r²SCAN+rVV10 gives C6H7N5O4S (space group #2) a modulus of hydrostatic compression of 16.1 GPa. DFT-HSE06 gives CrMnLi2Se4 (space group #10) a calculated single-spin-channel band gap of 2.48 eV. DFT-r2SCAN predicts that Ca4AsNSe (space group I4mm) has a mean Bader charge on calcium atoms of 1.43 e, a mean Bader charge on arsenic atoms of -2.11 e, a mean Bader charge on nitrogen atoms of -2.02 e and a mean Bader charge on selenium atoms of -1.58 e. r²SCAN+rVV10 gives NaRb2BAs2 (space group #12) an occupied As 4p band center relative to the valence band maximum of -1.70 eV.